First-principles data

- MoIn2SbO8 (space group Cmmm, #65): DFT-LDA (remark: not the ground state) largest spin moment on one atom 0.000 μB
- Sn2Si4CGe5 (space group R3, #146), Sb at the Sn position (next to 4 Ge), 12.5% Sb-doped: GGA-PBEsol density of states within about 0.4 eV of the Fermi level 0.206 states/eV per atom
- LaSc5Zn4 (space group P4/mmm), (101) surface, 9.8 Å film: GGA-PBEsol density of states within about 0.2 eV of the Fermi level 1.291 states/eV per atom
- NaCd4As3 (space group R-3m, #166), Bi at the Cd position (4-fold site), substituted fraction x = 1/16: HSE06 hybrid DFT density of states within about 0.4 eV of the Fermi level 0.135 states/eV per atom
- hafnium tetraiodide (HfI4) (space group P2/c, #13), Zr at the Hf position, 25% Zr-doped: rVV10 computed widest gap near the Fermi level 1.762 eV, computed gap between filled and empty levels 1.762 eV
- GdCo9Si2 (space group I41/amd, #141), Mn at the Co position (12-fold site), substituted fraction x = 1/18: GGA-PBEsol lattice constant a 9.559 Å, lattice constant c 6.204 Å, mean distance from the doped site to its 12 nearest neighbours 2.573 Å, change in volume per atom 0.765 %
- Pb4Cd3S7 (space group Cm, #8), neutral antisite Cd on the Pb sublattice (site 3 of 4), cell size N_atoms = 42: HSE06 hybrid DFT computed widest gap near the Fermi level 1.545 eV, computed gap between filled and empty levels 1.545 eV
- In4S3Se3 (space group C2): GGA-PBEsol elastic Debye temperature 220.8 K